Simulation summary

With r2SCAN+rVV10, we obtain for a substrate-free HfO2 film with a thickness of 10 cation layers, cut parallel to the (111) plane of the polar Pca21 crystal (polar c axis, OH⁻ groups added to the positive face and H⁺ ions to the negative face, 1 of each per 45 Å² surface cell) (remark: not checked against measurements) a mean bond length of O bound to 2 cations (at the polarization's positive face) of 2.02 Å, a mean Bader charge of O bound to 2 cations (at the polarization's positive face) of -1.28 e, a mean bond length of O bound to 3 cations (at the polarization's positive face) of 2.16 Å, a mean Bader charge of O bound to 3 cations (at the polarization's positive face) of -1.33 e, a mean bond length of O bound to 4 cations (at the polarization's positive face) of 2.18 Å and a mean Bader charge of O bound to 4 cations (at the polarization's positive face) of -1.34 e.

Calculations on gaseous SbCl2(NEtMe) (name: dichloro(ethylmethylamido)antimony) with binary-encounter-Bethe (BEB) theory on G0W0 levels//ωB97X-D3(BJ) (remark: not checked against measurements) yield an electron-impact ionization rate coefficient (Maxwellian electrons, kT = 2 eV) of 5.9e-16 m³/s, an electron-impact ionization rate coefficient (Maxwellian electrons, kT = 3 eV) of 4.8e-15 m³/s, an electron-impact ionization rate coefficient (Maxwellian electrons, kT = 5 eV) of 3.2e-14 m³/s and an electron-impact ionization rate coefficient (Maxwellian electrons, kT = 10 eV) of 1.6e-13 m³/s.

With r2SCAN+rVV10, we obtain for the reaction NH2* + H2S → SH* + NH3 (surface group's replacement) on amorphous Si2N2O with 1.7 NH2, 3.4 OH and 3.4 NH per nm² (1.18 nm² cell) (remark: its edge-sharing tetrahedra may be unusually reactive; one patch of a glass that a learned potential made) a calculated gap of the thin slab with its surface states (after the step, with any gaseous product gone) of 4.46 eV.

Calculations on the Zn_Ga–O_As center in zinc blende GaAs in F-43m (charge 0, atom: As with 1 Zn at 2.38 Å and 3 Ga at 2.43 to 2.45 Å, 2.4 Å from the defect) with PBEsol ΔSCF on r2SCAN geometries (remark: such values missed their lab check; one k-point can split like atoms by about 0.3 eV) yield a core-level As 3d binding-energy shift (relative to the perfect crystal) of -0.20 eV.

Calculations on the reaction O-SiH2(NHtBu)* + NH3 → O-SiH(NH2)(NHtBu)* + H2 (co-reactant's ligand exchange; following O-H* + SiH2(NHtBu)2 → O-SiH2(NHtBu)* + tBuNH2; the grafted Si is bonded to one O of the surface) on α-cristobalite SiO2(101) with 4.9 single silanols per nm² (1.63 nm² cell) with transition-state theory on HSE06-D3(BJ)//r2SCAN+rVV10 with a ωB97M-V cluster correction (remark: r2SCAN+rVV10 missed its lab check on barriers; a higher saddle may lie on the way) yield a log10 of the rate of crossing the barrier in s⁻¹ (from the gas at 1 Torr, per free site, 100 °C) of -13.8, a log10 of the rate of crossing the barrier in s⁻¹ (from the gas at 1 Torr, per free site, 200 °C) of -10.8, a log10 of the rate of crossing the barrier in s⁻¹ (from the gas at 1 Torr, per free site, 300 °C) of -8.8, a log10 of the rate of crossing the barrier in s⁻¹ (from the gas at 1 Torr, per free site, 400 °C) of -7.3, a log10 of the rate constant of crossing the barrier in s⁻¹ (from the adsorbed state, 100 °C) of -11.9 and a log10 of the rate constant of crossing the barrier in s⁻¹ (from the adsorbed state, 200 °C) of -7.1.

With HSE06 ΔSCF on r2SCAN+rVV10 geometries, we obtain for a W atom (in Cl3W; bonded to 3 Cl, and to 3 O of the surface) of the adsorbed product of the step O-H* + O-WCl4* → (O)2WCl3* + HCl (earlier: WCl5 binds at O-H and loses Cl as HCl) on hydroxylated α-Al2O3(0001), with 15.3 bridging OH per nm² (coverage 0.73 per nm²) (remark: its lab check passed, but had no case like this; its calibration, in a metal, may not carry over; the product may have lower forms; less sure, as electrons probably drifted into a level that the hole pulls down; about the mean of a spin-split line; less sure for a transition metal in a compound) a core-level W 4f7/2 binding energy (from the vacuum level of the adsorbate-free surface, calibrated to one measured line) of 38.88 eV.

With HSE06-D3(BJ)//r2SCAN+rVV10 with a ωB97M-V cluster correction, we obtain for the etch step (*Si)3CH + NF2(g) → (*Si)3C• + NHF2(g) (NF2• taking H) on 4H-SiC(000-1) with a single hydrogen atom chemisorbed on each first-layer C atom (in-plane cell area of 0.98 nm²) (remark: r2SCAN+rVV10 missed its lab check on barriers; on the hexagonally stacked one of this polytype's two terraces; semilocal DFT tends to lower or remove radicals' barriers) a transition-state energy (relative to the separated reactants) of 0.89 eV.

Calculations on the reaction Zr(acac)2* + F* + Hacac(g) → Zr(acac)3* + HF(g) at a top Zr atom (originally bonded to 6 F; already out on the surface, 6.4 Å from its lattice site) on fluorinated monoclinic ZrO2(-111), with 18.0 F per nm² (in a rebuilt form of the surface, 1.33 nm² cell) with r2SCAN+rVV10 (remark: not checked against measurements; crowded by its periodic images; the surface has many rebuilt forms, and lower ones may exist; the surface is metastable, as it has a lower form) yield a reaction energy of the ligand's uptake of -0.01 eV.

With PBEsol on HSE06 geometries, we obtain for the Si_Hf–Al_Si center in hafnon (HfSiO4) (charge -2, spin 1/2, about C1 symmetry, nucleus: O with 2 Si at 1.65 to 1.76 Å and 1 Hf at 2.35 Å, 1.76 Å from the atom with the most spin) an isotropic ¹⁷O hyperfine coupling a of -85.7 MHz, an axial ¹⁷O hyperfine coupling b (A∥ = a + 2b) of -7.39 MHz, a quadrupole coupling eQVzz/h of ¹⁷O of -4.49 MHz and a net spin on the atom (in its Voronoi cell) of 0.052 electrons.

With HSE06 ΔSCF on r2SCAN+rVV10 geometries, we obtain for a Ti atom (bonded to 4 Cl, and to 2 N of the surface) of intact adsorbed TiCl4 on AlN(10-10) with one NH2 adsorbed at each top-layer Al site and one H at each top-layer N site (adsorbate coverage of 1.08 per nm²) (remark: not checked against measurements; less sure, as electrons probably drifted into a level that the hole pulls down; less sure for a transition metal in a compound) a core-level Ti 2p3/2 binding-energy shift (relative to Ti bonded to 4 Cl in gaseous TiCl4) of -3.31 eV.

With r2SCAN ΔSCF on HSE06+D3(BJ) geometries, we obtain for a Hf atom (bonded to 5 O at 1.92 to 2.17 Å; 2.3 Å from the defect's centre; 6.7 Å into the amorphous HfO2 from the interface) at an O vacancy (charge 0; 5.2 Å into the amorphous HfO2 from the interface) in a stack of amorphous HfO2 on monolayer WS2 (remark: atoms' shifts narrowly missed their lab check; one small model of the interface; the frozen core made Hf's shifts 21% too large in test molecules) a core-level Hf 4f binding-energy shift (relative to the mean line inside the amorphous HfO2 without the defect) of -0.50 eV.

With RPBE//rev-vdW-DF2, we obtain for the reaction of adsorbed Hf(NH2)F3 to give adsorbed Hf(HF)(NH)F2 on a slab of HfN(100) terminated by Hf/N (remark: probably too high; no saddle, and the path may rise further) an energy of the proposed path's top above the adsorbed reactant of 2.93 eV.

Calculations on an O atom (bonded to 3 Ga at 1.86 to 1.99 Å) in gallium zinc oxide (amorphous, 1 Ga per 1 Zn) (non-defective cell, melt-quench realization 6) with LAK on r2SCAN geometries (remark: such values missed their lab check; a learned potential made the glass) yield a quadrupole coupling C_Q of ¹⁷O of 5.33 MHz.

With HSE06 on r2SCAN+rVV10 geometries, we obtain for 2H-stacked MoTe2 (P63/mmc) in which selenium substitutes for 2.08% of the tellurium atoms (impurity density 5.4×10²⁰ cm⁻³) (layered bulk crystal, periodic neutral dopants, pristine r2SCAN+rVV10 cell, no SOC) (remark: not checked against measurements) a dopant scattering potential for electrons (rms matrix element times cell volume, between states 0.59 Å⁻¹ apart and 0.02 eV from the band edge) of 3 eV Å³.

With harmonic transition-state theory on RPBE//rev-vdW-DF2, we obtain for the reaction Ru(CH3)Cp(CO)2* → Ru(CH3)(CO)2* + (Cp)* on Ru(0001) precovered with 1.9 (Cp) per nm² (A = 1.59 nm²) (remark: only an estimate, as no saddle converged; may be too fast, as any rise to the separated fragments isn't counted) a log10 of the reaction probability per collision from the gas (300 °C, if the layer doesn't block it) of -16.4.

Calculations on a rhenium adatom on copper (111) (adsorbed without reacting with the surface) with PBEsol (remark: the same calculation in r2SCAN+rVV10 missed its lab check) yield a binding energy against the free atom (positive if bound) of 3.32 eV.